formula & system & functional & remark & interatomic potential at 0.8 Å [eV] & interatomic potential at 0.9 Å [eV] & interatomic potential at 1 Å [eV] & interatomic potential at 1.1 Å [eV] & interatomic potential at 1.2 Å [eV] & interatomic potential at 1.3 Å [eV] \\
\hline
isolated Zn⁰–Br⁰ atom pair & lowest electronic state found, relative to the separate atoms & scalar-relativistic MP2 & not checked against measurements & 305.7 & 178.7 & 108.9 & 68.24 & 43.26 & 27.25 \\